Computed values

According to harmonic transition-state theory on optB88-vdW//rev-vdW-DF2, the formation of AlH<sub>2</sub>* and N(CH<sub>3</sub>)<sub>3</sub>* from AlH<sub>2</sub>(N(CH<sub>3</sub>)<sub>3</sub>)* on the (0001)-oriented Ru surface (remark: the same calculation in rev-vdW-DF2 missed its lab check on barriers) has a log10 of the forward rate constant in s⁻¹ (200 °C) of 1.1, a log10 of the forward rate constant in s⁻¹ (300 °C) of 3.3, a log10 of the forward rate constant in s⁻¹ (400 °C) of 4.9 and a log10 of the backward rate constant in s⁻¹ (300 °C, per site at unit coverages) of 7.2.
According to harmonic transition-state theory on rev-vdW-DF2, the reaction Mo(CH2CHCH2)Cp(CO)2* → Mo(CH2CHCH2)Cp(CO)* + CO* on Mo(110) (remark: this method missed its lab check on barriers; it probably has a faster way to split) has a log10 of the forward rate constant in s⁻¹ (200 °C) of 8.9, a log10 of the forward rate constant in s⁻¹ (300 °C) of 9.7, a log10 of the forward rate constant in s⁻¹ (400 °C) of 10.2, a log10 of the backward rate constant in s⁻¹ (300 °C, per site at unit coverages) of 8.2 and a log10 of the reaction probability per collision from the gas (300 °C) of 0.0.
At the harmonic transition-state theory on r2SCAN+rVV10//rev-vdW-DF2 level, CH<sub>3</sub>CH<sub>2</sub>CH(a) → CH<sub>3</sub>CH<sub>2</sub>C(a) + H(a) on the Rh(111) facet (remark: the same calculation in rev-vdW-DF2 missed its lab check on barriers; the slab's lower magnetic state isn't used) shows a log10 of the forward rate constant in s⁻¹ (200 °C) of 13.0, a log10 of the forward rate constant in s⁻¹ (300 °C) of 13.1, a log10 of the forward rate constant in s⁻¹ (400 °C) of 13.1 and a log10 of the backward rate constant in s⁻¹ (300 °C, per site at unit coverages) of 5.4.